## amorphous form of InGaZnO4, O atom (neighbours Ga at 1.87 Å (which has 4 O), Zn at 1.89 Å (4 O), Zn at 1.96 Å (4 O); 2.54 Å from the defect) at an O vacancy (charge 0; the missing O was bonded to 1 In and 3 Zn; nearest metals In at 1.6 Å, Zn at 1.8 Å, Zn at 2.2 Å, Zn at 2.6 Å and In at 3.2 Å)
DFT-r2SCAN results
remark: such values missed their lab check; a learned potential made the glass
¹⁷O quadrupole coupling C_Q (eQV_zz/h): -4.32 MHz
EFG tensor asymmetry: 0.74

## a-In–Ga–Zn–O with cation ratio In:Ga:Zn = 1:2:1, O atom (bonded to 1 Ga and 3 Zn; 3.31 Å from the defect) at interstitial H (charge +1; as a hydroxyl; nearest metals Zn at 2.4 Å, Ga at 2.4 Å, In at 2.4 Å, Ga at 2.8 Å and In at 2.8 Å)
LAK on r²SCAN geometries results
remark: such values missed their lab check; a learned potential made the glass
¹⁷O quadrupole coupling C_Q (eQV_zz/h): -1.99 MHz

## amorphous In-Ga oxide (In:Ga = 3:1), O atom (bonded to 4 In; 3.94 Å from the defect) at interstitial H (charge -1; as a hydroxyl; nearest metals In at 2.4 Å, In at 2.5 Å, In at 2.6 Å, Ga at 2.9 Å and In at 2.9 Å)
LAK on r²SCAN geometries results
remark: such values missed their lab check; a learned potential made the glass; it may ionize in a larger cell; metals trap two of the electrons, and in HSE06 such forms are almost never as stable as charge +1
¹⁷O quadrupole coupling C_Q (eQV_zz/h): 2.12 MHz

## a-In–Ga–Zn–O with cation ratio In:Ga:Zn = 2:1:3, O atom (bonded to 2 In and 2 Zn; 3.99 Å from the defect) at an O vacancy holding one H (charge +1; as H on metal; the missing O was bonded to 2 In, 1 Ga and 1 Zn; nearest metals In at 2.1 Å, In at 2.3 Å, Ga at 2.3 Å, Zn at 3.0 Å and Zn at 3.4 Å)
HSE06 on r²SCAN geometries results
remark: such values missed their lab check; a learned potential made the glass
¹⁷O quadrupole coupling C_Q (eQV_zz/h): 3.43 MHz

## amorphous Ga-Zn-O with Ga:Zn = 2:1, O atom (bonded to 3 Ga; 3.86 Å from the defect) at interstitial H (charge -1; as a hydroxyl; nearest metals Ga at 2.5 Å, Ga at 2.5 Å, Zn at 2.6 Å, Zn at 2.7 Å and Ga at 3.1 Å)
HSE06 on r²SCAN geometries results
remark: such values missed their lab check; a learned potential made the glass; metals trap two of the electrons, and in HSE06 such forms are almost never as stable as charge +1; includes a lasting rearrangement of the glass
¹⁷O quadrupole coupling C_Q (eQV_zz/h): 5.63 MHz

## amorphous In-Ga-O with In:Ga = 1:1, O atom (bonded to 3 In and 1 Ga at 1.95 to 2.39 Å), pristine structure from quench run 2
LAK on r²SCAN geometries results
remark: such values missed their lab check; a learned potential made the glass
¹⁷O quadrupole coupling C_Q (eQV_zz/h): 2.77 MHz

## amorphous form of Ga2O3, O atom (bonded to 3 Ga at 1.82 to 2.00 Å), pristine structure from quench run 2
LAK on r²SCAN geometries results
remark: such values missed their lab check; a learned potential made the glass
¹⁷O quadrupole coupling C_Q (eQV_zz/h): 5.49 MHz

## a-In–Ga–Zn–O with cation ratio In:Ga:Zn = 3:1:2, O atom (bonded to 4 In; 3.84 Å from the defect) at interstitial H (charge -1; as H on metal; nearest metals Zn at 1.6 Å, Zn at 1.7 Å, Ga at 3.1 Å, In at 3.3 Å and In at 3.3 Å)
LAK on r²SCAN geometries results
remark: such values missed their lab check; a learned potential made the glass; usually not the lowest form at this charge; the sign means little, as η is near 1
¹⁷O quadrupole coupling C_Q (eQV_zz/h): 1.89 MHz